Calculated properties

Q: What does ωB97M-V//ωB97X-D3(BJ) give for gaseous CHBr2 (name: dibromomethyl radical)?
A: The C 2p share of the orbital emptied by vertical ionization is 57 %, the Br 4p share of the orbital emptied by vertical ionization is 38 % and the root-mean-square radius of the orbital emptied by vertical ionization is 1.7 Å.

Q: What does ωB97M-V//ωB97X-D3(BJ) give for gaseous CF2=C=CF2 (name: tetrafluoroallene)?
A: The C 2p share of the orbital emptied by vertical ionization is 71 %, the F 2p share of the orbital emptied by vertical ionization is 23 %, the share of the orbital emptied by vertical ionization that lies outside the free atoms' occupied shells is 6 % and the root-mean-square radius of the orbital emptied by vertical ionization is 1.5 Å.

Task: estimate the ωB97M-V//ωB97X-D3(BJ) result for gaseous InMe2Cl (name: chlorodimethylindium).
Answer: C 2p share of the orbital emptied by vertical ionization 59 %, Cl 3p share of the orbital emptied by vertical ionization 27 %, In 5p share of the orbital emptied by vertical ionization 4 % and root-mean-square radius of the orbital emptied by vertical ionization 2.3 Å

Q: What does ωB97M-V//ωB97X-D3(BJ) give for gaseous C2H4 (name: ethylene)?
A: The C 2p share of the orbital emptied by vertical ionization is 96 % and the root-mean-square radius of the orbital emptied by vertical ionization is 1.2 Å.

Task: estimate the ωB97M-V//ωB97X-D3(BJ) result for gaseous SiF3(acac) (name: (acetylacetonato)trifluorosilane).
Answer: C 2p share of the orbital emptied by vertical ionization 63 %, O 2p share of the orbital emptied by vertical ionization 28 % and root-mean-square radius of the orbital emptied by vertical ionization 1.7 Å

Q: What does ωB97M-V//ωB97X-D3(BJ) give for gaseous Al(tBu)3 (name: tris(tert-butyl)aluminium)?
A: The C 2p share of the orbital emptied by vertical ionization is 64 %, the H 1s share of the orbital emptied by vertical ionization is 17 %, the Al 3p share of the orbital emptied by vertical ionization is 13 %, the C 2s share of the orbital emptied by vertical ionization is 4 % and the root-mean-square radius of the orbital emptied by vertical ionization is 2.4 Å.

Task: estimate the ωB97M-V//ωB97X-D3(BJ) result for gaseous Ge(allyl)Cl3 (name: (allyl)trichlorogermane).
Answer: C 2p share of the orbital emptied by vertical ionization 81 %, Cl 3p share of the orbital emptied by vertical ionization 9 % and root-mean-square radius of the orbital emptied by vertical ionization 2.0 Å

Q: What does ωB97M-V//ωB97X-D3(BJ) give for gaseous SiH3Me (name: methylsilane)?
A: The C 2p share of the orbital emptied by vertical ionization is 51 %, the Si 3p share of the orbital emptied by vertical ionization is 24 %, the H 1s share of the orbital emptied by vertical ionization is 21 % and the root-mean-square radius of the orbital emptied by vertical ionization is 1.6 Å.

Q: What does ωB97M-V//ωB97X-D3(BJ) give for gaseous AlMe2(tBu) (name: (tert-butyl)dimethylaluminium)?
A: The C 2p share of the orbital emptied by vertical ionization is 66 %, the H 1s share of the orbital emptied by vertical ionization is 17 %, the Al 3p share of the orbital emptied by vertical ionization is 10 % and the root-mean-square radius of the orbital emptied by vertical ionization is 2.0 Å.

Q: What does ωB97M-V//ωB97X-D3(BJ) give for gaseous AlMe2(OPh) (name: dimethyl(phenoxo)aluminium)?
A: The C 2p share of the orbital emptied by vertical ionization is 80 %, the O 2p share of the orbital emptied by vertical ionization is 18 % and the root-mean-square radius of the orbital emptied by vertical ionization is 2.0 Å.

Task: estimate the ωB97M-V//ωB97X-D3(BJ) result for gaseous SnMe3(OH) (name: hydroxotrimethyltin).
Answer: C 2p share of the orbital emptied by vertical ionization 50 %, O 2p share of the orbital emptied by vertical ionization 33 %, Sn 5p share of the orbital emptied by vertical ionization 7 % and root-mean-square radius of the orbital emptied by vertical ionization 2.1 Å

Task: estimate the ωB97M-V//ωB97X-D3(BJ) result for gaseous Si(allyl)Cl3 (name: (allyl)trichlorosilane).
Answer: C 2p share of the orbital emptied by vertical ionization 85 %, Cl 3p share of the orbital emptied by vertical ionization 6 % and root-mean-square radius of the orbital emptied by vertical ionization 1.8 Å

Task: estimate the ωB97M-V//ωB97X-D3(BJ) result for gaseous GeEt3Cl (name: chlorotriethylgermane).
Answer: C 2p share of the orbital emptied by vertical ionization 54 %, Cl 3p share of the orbital emptied by vertical ionization 19 %, Ge 4p share of the orbital emptied by vertical ionization 12 %, H 1s share of the orbital emptied by vertical ionization 12 % and root-mean-square radius of the orbital emptied by vertical ionization 2.2 Å

Q: What does ωB97M-V//ωB97X-D3(BJ) give for gaseous AlF3(C2H4) (name: (ethylene)trifluoroaluminium)?
A: The C 2p share of the orbital emptied by vertical ionization is 72 %, the F 2p share of the orbital emptied by vertical ionization is 24 %, the share of the orbital emptied by vertical ionization that lies outside the free atoms' occupied shells is 5 % and the root-mean-square radius of the orbital emptied by vertical ionization is 1.8 Å.

Q: What does ωB97M-V//ωB97X-D3(BJ) give for gaseous MnMe(CO)2 (name: dicarbonyl(methyl)manganese)?
A: The C 2p share of the orbital emptied by vertical ionization is 37 %, the Mn 3d share of the orbital emptied by vertical ionization is 36 %, the O 2p share of the orbital emptied by vertical ionization is 18 %, the Mn 4s share of the orbital emptied by vertical ionization is 5 % and the root-mean-square radius of the orbital emptied by vertical ionization is 1.9 Å.

Q: What does ωB97M-V//ωB97X-D3(BJ) give for gaseous ZnF(acac) (name: (acetylacetonato)fluorozinc)?
A: The C 2p share of the orbital emptied by vertical ionization is 61 %, the O 2p share of the orbital emptied by vertical ionization is 33 %, the share of the orbital emptied by vertical ionization that lies outside the free atoms' occupied shells is 4 % and the root-mean-square radius of the orbital emptied by vertical ionization is 1.7 Å.